Calculated properties

amorphous HfO2 with 6.7 OH per nm², reaction O-H* + AlMe2(OiPr) → O-AlMe(OiPr)* + CH4 (first ligand exchange), 1.19 nm² cell / HSE06-D3(BJ)//r2SCAN+rVV10 (remark: not checked against measurements; one patch of a glass that a learned potential made) / adsorption energy of the reactant before it reacts (negative values mean binding): -2.67 eV / ΔE_rxn from the separated reactants to the separated products: -3.22 eV / ΔE_rxn from the separated reactants to the separated products, at the most favourable site found: -3.90 eV / energy of the adsorbed products relative to the separated reactants, before desorption: -3.53 eV / energy needed to release the adsorbed product into the gas phase: 0.31 eV
the gas-phase dissociative ionization e⁻ + Ag(PMe3) → Ag⁺ + PMe3 + 2 e⁻ / r2SCAN-D4//ωB97X-D3(BJ) (remark: not checked against measurements) / thermochemical reaction threshold ΔE(0 K): 8.46 eV
cyclo[CCHCHCHCH]_ads → cyclo[CCCHCHCH]_ads + H_ads at the rhodium (211) surface / rev-vdW-DF2 (remark: this method missed its lab check) / activation barrier relative to the adsorbed reactant: 0.83 eV
initially bare Si0.5Ge0.5(100), with buckled dimers (p(2×2)), after adsorbing 6.5 HF per nm², removal of one surface atom as GeH2(g), 1.23 nm² cell / HSE06//r2SCAN+rVV10 (remark: not checked against measurements; a rebuilt layer, which a real surface needn't reach; an upper bound; one random arrangement of the alloy) / lowest removal energy found among the sites, with any ligands supplied by the surface: 2.63 eV